First-principles data

triclinic AgLiCO3 in P1 (P1 order with 50% unlike pairs) was studied in PBEsol+D3 (remark: doubtful: it relaxed to a cell whose proportions differ from the given one's by over 8%), where its energy relative to the P21 order with 67% unlike pairs equals 24.05 meV/atom.